DFT results

1. Na2PtS2 [Immm], (010) surface, 16.5 Å film: HISS+SOC E<sub>vac</sub> − E<sub>VBM</sub> 5.75 eV
2. In2PSb [C2], (100) surface, 4.4 Å film: LDA E<sub>vac</sub> − E<sub>VBM</sub> 5.25 eV
3. tetragonal ScCrO<sub>4</sub> (scandium chromium oxide) [I4<sub>1</sub>/amd], (110) surface, 9.5 Å slab: r²SCAN E<sub>vac</sub> − E<sub>VBM</sub> 5.19 eV
4. tetragonal Al<sub>2</sub>GeTe [I-42d], (110) surface, 10.5 Å slab: GGA-PBEsol E<sub>vac</sub> − E<sub>VBM</sub> 4.81 eV
5. trigonal BaCu<sub>2</sub>Se<sub>2</sub> (barium copper selenide) [P-3m1], (11-20) surface, 6.3 Å slab: HISS+SOC E<sub>vac</sub> − E<sub>VBM</sub> 4.20 eV
6. tetragonal CdZn<sub>2</sub>O<sub>3</sub> (cadmium zinc oxide) [I-4m2], (100) surface, 8.3 Å slab: WC E<sub>vac</sub> − E<sub>VBM</sub> 5.31 eV
7. Al5P3As2 [C2], (100) surface, 13.2 Å film: HLE17 E<sub>vac</sub> − E<sub>VBM</sub> 6.15 eV
8. tetragonal ordered Ba<sub>0.25</sub>Sr<sub>0.75</sub>S [P4/mmm], (110) surface, 9.1 Å slab: HISS E<sub>vac</sub> − E<sub>VBM</sub> 5.26 eV